| formula | space group | system | theory | result |
|---|---|---|---|---|
| TaNbFe4In2 | R-3m | - | DFT (PBE) | cell parameter a 4.329 Å; lattice parameter c 21.21 Å; theoretical density 10.52 g cm⁻³; average nearest-neighbor distance 2.649 Å; shortest Ta–X distance (X in the first shell) 2.647 Å; maximum distance from Ta to its first-shell neighbors 2.650 Å |
| Nb-Ru-Al compound NbRu<sub>3</sub>Al<sub>2</sub> | #65 | +2.4% uniaxial strain along [001] | DFT (PBEsol) | cell parameter a 4.255 Å; cell parameter along the b axis 12.65 Å; lattice parameter c 3.145 Å; theoretical density 8.826 g cm⁻³; average nearest-neighbor distance 2.619 Å; shortest Nb–X distance (X in the first shell) 2.646 Å |
| Ir-Co compound IrCo | #166 | - | DFT-LDA | cell parameter a 2.612 Å; lattice parameter c 12.32 Å; theoretical density 17.19 g cm⁻³; average nearest-neighbor distance 2.548 Å |
| barium zirconium titanium oxide (Ba<sub>2</sub>ZrTiO<sub>6</sub>) | #99 | - | DFT-LDA | cell parameter a 5.683 Å; lattice parameter c 4.123 Å; theoretical density 6.356 g cm⁻³; average nearest-neighbor distance 2.114 Å; shortest Ti–X distance (X in the first shell) 1.803 Å; maximum distance from Ti to its first-shell neighbors 1.952 Å |